Within PBE0-D3(BJ)/SMD//B3LYP-D4, Ge–O bond cleavage in Ge(SiH₃)₃-OH (a cluster model of SiGe) by H₂O₂ in aqueous solution with the reagent's O–O bond left intact (3 additional explicit water molecules, 1 M etchant, direct pathway without adduct formation) (remark: this method missed its lab check) is found to have a free energy of the pre-reaction complex with respect to the isolated reactants at 25 °C of 16.0 kJ mol⁻¹, an activation free energy with respect to the isolated reactants at 25 °C (Ge–O scission with new Ge–O bond formation and 4 H transfers) of 97.9 kJ mol⁻¹ and a ΔGPC relative to isolated reactants (T = 25 °C) of 15.6 kJ mol⁻¹. Within PBE0-D3(BJ)/SMD//B3LYP-D4, the aqueous oxidation of the Si-B bond of SiF3-BH3⁻ (a cluster model of boron-doped silicon) by peracetic acid (3 further explicit waters, etchant at 1 mol/L, multistep oxidation) (remark: this method missed its lab check) is found to have a free energy of the pre-reaction complex with respect to the isolated reactants at 25 °C of 25.4 kJ mol⁻¹, a free energy of the adduct intermediate relative to the isolated reactants at 25 °C of 93.3 kJ mol⁻¹, a relative Gibbs energy of TS2 at 25 °C (forming B–O, breaking Si–B and O–O, transferring H, separated reactants = 0) of 103.0 kJ mol⁻¹ and a ΔGPC relative to isolated reactants (T = 25 °C) of -415.8 kJ mol⁻¹. Within ωB97M-V/C-PCM//B3LYP-D4, Si(GeH₃)₂(OH)–GeH₃ + H2O (aqueous Si–Ge cleavage assisted by H₃PO₄, SiGe cluster model) (3 additional explicit water molecules, 1 M etchant, direct pathway without adduct formation) (remark: this method missed its lab check) is found to have a free energy of the pre-reaction complex with respect to the isolated reactants at 25 °C of 17.4 kJ mol⁻¹, a Gibbs free energy of the first transition state (Si–O formation, Si–Ge cleavage and H transfer) relative to the separated reactants at 25 °C of 104.2 kJ mol⁻¹, a Gibbs free energy change from the separated reactants to the bond-cleaved intermediate bearing a new group on the central atom at 25 °C of 89.5 kJ mol⁻¹, a free energy of the second transition state (2 hydrogen transfers) with respect to the isolated reactants at 25 °C of 90.1 kJ mol⁻¹ and a ΔGPC relative to isolated reactants (T = 25 °C) of -49.0 kJ mol⁻¹. Within ωB97M-V/C-PCM//B3LYP-D4, Si–O bond cleavage in the low-k organosilicate cluster model Si(OSiH₃)(CH₃)₂–OSiH₃ by HF₂⁻ with NH₄⁺ in aqueous solution (associative reaction path, 1 M etchant as a preformed complex, 3 added explicit waters) (remark: this method missed its lab check) is found to have a free energy of the pre-reaction complex with respect to the isolated reactants at 25 °C of 35.2 kJ mol⁻¹, a G(TS1) − G(separated reactants) for Si–F bond formation with H transfer at 25 °C of 78.7 kJ mol⁻¹, a free energy of the adduct intermediate relative to the isolated reactants at 25 °C of 68.8 kJ mol⁻¹, a Gibbs free energy of TS2 (Si–O bond cleavage with 2 H transfers) relative to the separated reactants at 25 °C of 87.2 kJ mol⁻¹ and a ΔGPC relative to isolated reactants (T = 25 °C) of 42.1 kJ mol⁻¹.